Q: What does r2SCAN+rVV10 give for the reaction O-H* + InMe2(dmp) → O-InMe(dmp)* + CH4 (first ligand exchange; dmp = 3-dimethylaminopropyl) on hydroxylated rutile SnO2(110), with 4.7 terminal OH and 4.7 bridging OH per nm² (1.29 nm² cell) (remark: other bonds change too; sensitive to the slab's thickness)?
A: The Bader charge of the reacting H atom at the transition state is 0.50 e, the Bader charge of the reacting In atom at the transition state is 1.38 e and the Bader charge of the reacting C atom at the transition state is -0.48 e.

Q: What does r2SCAN+rVV10 give for the reaction O-H* + Ta(NtBu)(NEt2)3 → O-Ta(NtBu)(NEt2)2* + HNEt2 (first ligand exchange) on hydroxylated (001) surface of monoclinic HfO₂, bearing 7.6 bridging OH groups per square nanometre (lateral cell area of 1.06 nm²) (remark: crowded by its periodic images)?
A: The Bader charge of the reacting H atom at the transition state is 0.59 e, the Bader charge of the reacting Ta atom at the transition state is 2.54 e and the Bader charge of the reacting N atom at the transition state is -1.22 e.